Σ9 (221)[1-10] symmetric tilt grain boundary in fcc Al, pulled along its normal at 0 K with the lateral lattice held, 80-site bicrystal 5.6 Å across at its narrowest with boundaries 14 Å apart, 450 eV cutoff, strain counted from the clean bicrystal's length
functional: r2SCAN
most-stretched Al–Al bond length at 0% strain: 2.84 angstrom
largest void radius at 0% strain (measured to the nearest nucleus): 2.2 angstrom
largest void radius at 33% strain (measured to the nearest nucleus): 2.7 angstrom
maximum transverse slip between neighbouring atoms at 33% strain: 1.6 angstrom